When the step in which adsorbed CHCHCCH and adsorbed O react to give adsorbed CHCCHC and adsorbed OH on Ru(10-15) is calculated with harmonic transition-state theory on rev-vdW-DF2 (remark: this method missed its lab check on barriers), the log10 of the site-normalized forward rate constant in s⁻¹ at unit coverages, 200 °C is 0.1, the log10 of the site-normalized forward rate constant in s⁻¹ at unit coverages, 300 °C is 2.4, the log10 of the site-normalized forward rate constant in s⁻¹ at unit coverages, 400 °C is 4.0 and the base-10 logarithm of the per-site reverse rate constant in s⁻¹ at 300 °C and unit coverages is 3.9.
We ran harmonic transition-state theory on rev-vdW-DF2 on the step in which adsorbed MoO(OH)Cl2 and adsorbed H react to give adsorbed MoOCl2 and adsorbed H2O on Mo(111) (remark: this method missed its lab check on barriers; the saddle is only one stage's, and another may be higher; DFT didn't follow the whole path) and found that its log10 of the site-normalized forward rate constant in s⁻¹ at unit coverages, 200 °C is -5.9, its log10 of the site-normalized forward rate constant in s⁻¹ at unit coverages, 300 °C is -2.5, its log10 of the site-normalized forward rate constant in s⁻¹ at unit coverages, 400 °C is -0.2 and its base-10 logarithm of the per-site reverse rate constant in s⁻¹ at 300 °C and unit coverages is 5.5.